crystal & space group & case & measured & method & remark & work function φ [eV] \\
\hline
alpha-NiS (11-20) surface & - & 3.4 Å thick film & - & DFT-PBEsol & - & 4.99 \\
TiN (110) surface & - & 4.5 Å thick film & TiN (Fm-3m): work function = 4.5 eV (approximate value) & DFT-PBEsol & - & 3.30 \\
MgBC (11-20) surface & No. 187 & 7.1 Å thick film & - & PW91 & - & 3.41 \\
CuZn & - & (110)-oriented film, t ≈ 8 Å, outermost Cu atoms replaced with Ni & - & DFT-PBEsol & - & 4.77 \\
GaAs & R-3m & (0001) surface, 13.3 Å film & GaAs (F-43m): work function = 4.67 eV & PBEsol+D3 & - & 3.97 \\
Ge3C & P-6m2 & (11-20) surface, 9.0 Å film & - & DFT-PBE & doubtful & 4.35 \\
BaSi₂ & - & (11-20)-oriented film, t ≈ 10 Å, outermost Ba atoms replaced with La & - & DFT (LDA) & - & 4.08 \\
In2PSb & - & (11-20) film, about 8 Å thick (on the ordered crystal's own axes), with As for the outermost P & - & DFT-PBE & - & 4.08 \\